Q: What does HSE06-D3(BJ)//r²SCAN+rVV10 give for the etch step (*N)2GeF2 + HF(g) + H2O(g) → (*N)GeF3···*NH + H2O(g) (HF adding across the Ge-N back bond, with H2O as the proton's relay; once the site has reacted with 1 HF; Ge in place of the reacting Si atom; the site also has a dative bond to *NH2) on β-Si3N4(0001) with a mixed termination of 6.0 NH2 nm⁻² and 6.0 NH nm⁻² (1.50 nm² cell)?
A: The calculated gap of the thin slab with its surface states (before the step) is 4.49 eV, the highest occupied level of the slab (before the step, relative to vacuum) is -5.33 eV, the lowest unoccupied level of the slab (before the step, relative to vacuum) is -0.84 eV, the calculated gap of the thin slab with its surface states (at the transition state) is 4.81 eV, the calculated gap of the thin slab with its surface states (after the step, with any gaseous product gone) is 4.65 eV and the highest occupied level of the slab (after the step, with any gaseous product gone, relative to vacuum) is -5.52 eV.

Task: estimate the r²SCAN+rVV10//rev-vdW-DF2 result for the reaction MoCp(CO)2(NO)* → Mo(cyclo[CCHCHCHCH])(CO)2(NO)* + H* on Mo(110) precovered with 1.1 (Cp) per nm² (1.75 nm² cell) (remark: the same calculation in rev-vdW-DF2 missed its lab check on clean surfaces' barriers; the barrier may be too high, as the path starts above the reactants' lowest state).
Answer: energy of the transition state relative to the gas-phase reactant -4.63 eV